Calculated properties

PBEsol predicts that Ta2O5 (tantalum pentoxide) (Cmmm) (biaxially strained by -0.5% in the (001) plane) has a lowest zone-centre optic mode frequency (negative when imaginary) of -25.34 cm^-1, a mean electronic dielectric constant ε∞ of 5.511 and a n∞ (orientational average) of 2.348. As measured, unstrained Ta2O5 (phase not stated) has an electronic permittivity of 4.84 (from refractive index squared) and a refractive index of 2.24 (single crystal, at 514.5 nm).